DFT results

CH3NCH adsorbed on the Al/Cu-terminated (001) surface of η2-CuAl, indexed with b < c < a / rev-vdW-DF2 / shortest C-Al distance (adsorbate C, surface Al) 2.03 Å / shortest N-Al distance (adsorbate N, surface Al) 1.99 Å / longest intra-adsorbate C-H bond length 1.11 Å / longest intra-adsorbate C-N bond length 1.47 Å
CH3C(CH2)CH3 on Al-terminated Ni2Al3(10-11) / rev-vdW-DF2 / shortest C-Al distance (adsorbate C, surface Al) 2.03 Å / longest carbon-carbon bond length in the adsorbate 1.55 Å
CH3 adsorbed on Al/Ru-terminated RuAl(110) / rev-vdW-DF2 / shortest C-Al distance (adsorbate C, surface Al) 2.27 Å / shortest C-Ru distance (adsorbate C, surface Ru) 2.29 Å / longest intra-adsorbate C-H bond length 1.13 Å
CH adsorbed on Al/Cu-terminated θ-CuAl2(101) / rev-vdW-DF2 / shortest C-Al distance (adsorbate C, surface Al) 1.96 Å / shortest C-Cu distance (adsorbate C, surface Cu) 2.28 Å / carbon–hydrogen bond length in the adsorbate 1.11 Å